Simulation summary

compound, theory, "shortest interfacial C–Ru bond, adsorbate C to surface Ru [angstrom]", longest C-C bond length in the adsorbate [angstrom]
cyclo[CCCHCHCHCH] adsorbed on Ru(10-15), rev-vdW-DF2, 2.05, 1.45